gaseous CHClBrI⁺, doublet, rearranged, cation of: bromochloroiodomethane / ωB97X-D3(BJ) / C-H distance: 1.085 Å / C-Cl distance: 1.701 Å / C-Br distance: 1.932 Å / C-I distance: 2.134 Å
N_O in amorphous Ga-Zn oxide (Ga:Zn = 1:1), O site with d(O–Ga) = 1.89 Å and d(O–Zn) = 1.94, 1.97, 2.05 Å in the defect-free cell / HISS (remark: a learned potential made the glass; not checked against measurements, and a related check on crystals missed; a single hole may be bound too weakly; one site in one model) / effective correlation energy U: -0.08 eV
amorphous In-Ga-Zn-O (In:Ga:Zn = 5:1:3), O atom (bonded to 2 In and 1 Zn; to 2 In and 2 Zn without the defect; 3.19 Å from the defect) at an O vacancy (charge +2; the missing O was bonded to 3 In and 1 Zn; nearest metals In at 2.3 Å, In at 2.3 Å, Zn at 2.6 Å, In at 2.6 Å and In at 3.7 Å) / r2SCAN meta-GGA (remark: not checked against measurements; a learned potential made the glass; without the cell's charged background, about 0.2 eV higher per unit of positive charge; with the core hole its sign may differ) / initial-state O 1s binding-energy shift (relative to its element's mean in the defect-free film): -0.27 eV / initial-state O 1s binding-energy shift (relative to the same atom without the defect): -0.15 eV
(33-62) twin boundary in WC-type TaN / RPBE (remark: not checked against measurements) / grain boundary energy: 2.423 J/m²
a-Ga-Zn-O (cation ratio Ga:Zn = 1:2), O atom (bonded to 1 Ga and 2 Zn; 3.29 Å from the defect) at an O vacancy holding one H (charge -1; as H on metal; the missing O was bonded to 4 Zn; nearest metals Zn at 1.6 Å, Zn at 1.8 Å, Zn at 1.9 Å, Zn at 2.1 Å and Zn at 2.9 Å) / HSE06 on r²SCAN geometries (remark: such values missed their lab check; a learned potential made the glass; it may ionize in a larger cell; metals trap two of the electrons, and in HSE06 such forms are almost never as stable as charge +1) / quadrupole coupling C_Q of ¹⁷O: -5.96 MHz
the (41-52) twin boundary in hcp Ru / PBEsol + Landauer transport (remark: the same calculation in r2SCAN missed its lab check) / specific resistance: 0.708 fΩ m² / mean electron reflection probability: 51.6 % / Landauer conductance per area: 0.7281 ×10¹⁵ S/m²
MnP-type nickel monosilicide (space group No. 62) / DFT (PBEsol) (remark: not checked against measurements) / electron-phonon coupling constant λ: 0.210 / transport electron-phonon coupling constant λ_tr (along a): 0.262 / transport electron-phonon coupling constant λ_tr (along b): 0.260 / transport electron-phonon coupling constant λ_tr (along c): 0.204 / logarithmic average phonon energy ω_log: 23.9 meV
gas-phase ion-pair formation e⁻ + InMe3(SMe2) → InMe3⁻ + Me2S⁺ + e⁻ / PBE0-D3(BJ)//ωB97X-D3(BJ) (remark: not checked against measurements) / thermochemical threshold energy at 0 K: 8.77 eV
β-Si3N4(0001) slab terminated by 6.0 NH2 and 6.0 NH per square nanometer of surface, N atom (in Cl2H3HfN2; bonded to 2 H, N and Hf) of the adsorbed product of the step N-HfCl3* + N2H4 → N-HfCl2(NHNH2)* + HCl (earlier: HfCl4 binds at N-H and loses Cl as HCl), coverage 0.67 × 10¹⁴ cm⁻² / HSE06 ΔSCF on r²SCAN+rVV10 geometries (remark: not checked against measurements; the product may have lower forms) / core-level N 1s binding-energy shift (relative to N bonded to 2 H and N in gaseous N2H4): -1.79 eV
InGaZnO4 quenched into the amorphous state at 270 K ps⁻¹, H atom (neighbours Zn at 1.59 Å (which has 3 O), Zn at 1.68 Å (3 O); nearest O at 2.51 and 2.57 Å) at an O vacancy holding one H (charge 0; as H on metal; the missing O was bonded to 2 In and 2 Zn; nearest metals Zn at 1.7 Å, Zn at 1.7 Å, In at 2.7 Å, Ga at 3.0 Å and In at 3.2 Å) / r2SCAN meta-GGA (remark: not checked against measurements; a learned potential made the glass; the structure isn't a minimum in HSE06; it may ionize in a larger cell; this form is never the stable one in HSE06) / isotropic ¹H hyperfine coupling: 10.8 MHz / principal ¹H hyperfine value (smallest in size): 9.4 MHz / principal ¹H hyperfine value (middle in size): 10.2 MHz / principal ¹H hyperfine value (largest in size): 12.6 MHz
2H-WSe2 (P63/mmc) with Ta on 4.17% of the W sites (6.7×10²⁰ cm⁻³), bulk layered crystal, periodic array of neutral dopants, at the undoped r2SCAN+rVV10 lattice, no spin-orbit coupling / r²SCAN on r²SCAN+rVV10 geometries (remark: not checked against measurements) / shift of the valence band edge on doping (aligned at the host's cores): 0.069 eV / spectral weight kept by the valence band edge: 96 % / share of the valence band edge on Ta: 3.5 % / shift of the conduction band edge on doping (aligned at the host's cores): 0.035 eV / spectral weight kept by the conduction band edge: 98 % / share of the conduction band edge on Ta: 0.5 %
clean W(110), ordered monolayer of the phosphonic acid C6H7O3P (R-PO(OH)2 → RPO3* + H2, R = phenyl), 3.54 molecules/nm², 1 per cell / r²SCAN+rVV10 on rev-vdW-DF2 geometries (remark: not checked against measurements) / reaction energy per molecule (from the uncoated surface and the gas, negative if favourable): -3.82 eV / work function of the uncoated surface: 5.02 eV
W_In-H complex near the amorphous Al2O3/bixbyite In2O3(001) interface, in bixbyite In2O3, 3.7 Å from interface 1 / HSE06 hybrid DFT (remark: one site in one model; this method missed its lab check) / isotropic W-183 hyperfine coupling of the atom with the most spin (charge state +1): -177.1 MHz
single gas-phase pair of neutral Ti and Zr atoms, energetically lowest electronic state obtained / scalar-relativistic r²SCAN / energy of the next electron configuration found above the lowest (0.25 Å apart): 0.53 eV / energy of the next electron configuration found above the lowest (0.3 Å apart): 0.02 eV / energy of the next electron configuration found above the lowest (0.35 Å apart): 0.36 eV / energy of the next electron configuration found above the lowest (0.4 Å apart): 0.70 eV / energy of the next electron configuration found above the lowest (0.45 Å apart): 0.36 eV / energy of the next electron configuration found above the lowest (1 Å apart): 0.16 eV
H-covered Si(001)-2×1, band of the twist of SiH2 bonded to two Si (2 modes per cell) at the reacting site before the step H* + H* → H2(g) (with both atoms from the first of two neighbouring top atoms that aren't dimerised (SiH-H and SiH-H); each site atom also has an outer H), 2.4 nm² cell / r²SCAN+rVV10 (remark: not checked against measurements; this method's intensities are noisy on Si and Ge, and weak ones by twofold or more) / infrared intensity (per cell, field normal to the surface): 0.2 km/mol
α-cristobalite SiO2(101) surface with 4.9 single silanol groups per nm², surface O atom (bonded to H, and to C of the adsorbate; accepting an H bond from O, donating an H bond to O; 1.3 Å above the adsorbate-free surface's top heavy atom) beside reacted butanal (turned into C4H9O2 (with OH from the slab, on Si)), coverage 0.61 × 10¹⁴ cm⁻² / r²SCAN ΔSCF on r²SCAN+rVV10 geometries (remark: its lab check passed, but had no case like this; other products may be lower) / core-level O 1s binding energy (from the vacuum level of the adsorbate-free surface, calibrated to one measured line): 538.49 eV / core-level O 1s binding-energy shift (relative to the substrate's own line): 0.52 eV / initial-state part of the O 1s shift (relative to the substrate's own line): 0.15 eV / final-state (screening) part of the O 1s shift (relative to the substrate's own line): 0.37 eV
a-In-Zn-O (cation ratio In:Zn = 5:1), In atom (bonded to 5 O and 1 H; to 5 O without the defect; 2.10 Å from the defect) at interstitial H (charge -1; as H on metal; nearest metals In at 1.9 Å, In at 1.9 Å, In at 2.1 Å, In at 3.0 Å and In at 3.2 Å) / HSE06 on r²SCAN geometries (remark: such values missed their lab check, which had only other elements; a learned potential made the glass; usually not the lowest form at this charge) / quadrupole coupling C_Q of ¹¹⁵In: 191 MHz
aqueous cleavage of the Si-O bond of Si(OH)3-OAs(OH)2 (a cluster model of arsenic-doped oxide) by water (helped by H3PO4), associative attack at 1 molar etchant, with 3 more water molecules included explicitly / ωB97M-V/SMD//B3LYP-D4 (remark: this method missed its lab check; the change with temperature is unreliable) / Gibbs energy barrier at 80 °C (largest rise from the reactants or any minimum reached first): 86.4 kJ/mol / log10 of the Eyring rate per bond in s⁻¹ (80 °C, 1 mol/L of etchant): 0.1 / Gibbs energy barrier at 160 °C (largest rise from the reactants or any minimum reached first): 105.0 kJ/mol / log10 of the Eyring rate per bond in s⁻¹ (160 °C, 1 mol/L of etchant): 0.3
amorphous In-Ga-Zn oxide (In:Ga:Zn = 4:1:1), In atom (bonded to 5 O at 2.08 to 2.23 Å), defect-free, quenched sample 1 / r²SCAN with semicore states (remark: such values missed their lab check, which had only other elements; a learned potential made the glass) / quadrupole coupling C_Q of ¹¹⁵In: 293 MHz
formation of the WH2Cl⁺/Cl⁻ ion pair in electron collisions with free WH2Cl2 molecules / r²SCAN-D4//ωB97X-D3(BJ) (remark: not checked against measurements) / thermochemical threshold energy at 0 K: 9.41 eV
reaction [PtCl3(OH)(H2O)2] + Cl⁻ + H⁺ ⇌ [PtCl4(H2O)2] + H2O in aqueous solution / DLPNO-CCSD(T)/CBS//B3LYP-D4 plus ωB97M-V/SMD solvation with no outer waters and a literature proton hydration energy (remark: not checked against measurements, and ωB97M-V/SMD's mean absolute error on binding constants is 8.1 log units) / log10 of the equilibrium constant at 25 °C: 13.2
Ca and Si co-doped wurtzite GaN (25% and 25% of cation sites, respectively), relaxed lattice parameters and positions (zero stress), one Ga24Ca12Si12N48 SQS, no configurational averaging / r²SCAN+rVV10 (remark: not checked against measurements) / longitudinal sound speed along c at open circuit: 7.74 km/s
amorphous In-Zn oxide (In:Zn = 1:1), O atom (neighbours Zn at 1.91 Å (which has 3 O), In at 2.24 Å (6 O), In at 2.26 Å (5 O), In at 2.43 Å (4 O); 2.39 Å from the defect) at an O vacancy (charge +1; the missing O was bonded to 1 In and 2 Zn; nearest metals Zn at 1.8 Å, In at 2.0 Å, Zn at 2.3 Å, Zn at 3.4 Å and Zn at 3.5 Å) / HSE06 on r²SCAN geometries (remark: a learned potential made the glass; this form is never the stable one in HSE06) / net s spin on the atom (in its PAW sphere): 0.006 electrons / net p spin on the atom (in its PAW sphere): 0.058 electrons
gas-phase reaction Pt(MeCp)Me3 → PtMe3 + MeCp / CCSD(T)//PBE0-D3(BJ) (remark: not checked against measurements) / bond dissociation enthalpy at 298 K: 321.8 kJ/mol